Simulation summary

* AlN, S(N)-B(Al), defect charge +1, Cs point symmetry: r2SCAN meta-GGA mean separation of the defect's boron atom from 3 neighbouring nitrogen atoms 1.606 Å, net spin magnetic moment 0 μ_B